optB86b-vdW gives neutral antisite copper on the germanium sublattice (CuGe) in orthorhombic CaCu₂GaGe (#44) (25-atom supercell) a density of states within about 0.4 eV of the Fermi level of 0.417 states/eV per atom.